According to optB86b-vdW, Ta3Fe3Ni3AlGa2 (No. 44) (remark: doubtful: it includes the strain energy of another functional's geometry) has an energy of mixing from TaFeNiAl and TaFeNiGa in the F-43m structure of -0.465 meV/atom.
At the HISS level, Ta3Fe3Ni3Al2Ga (No. 44) (remark: doubtful: it includes the strain energy of another functional's geometry) shows an energy of mixing from TaFeNiAl and TaFeNiGa in the F-43m structure of 0.051 meV/atom.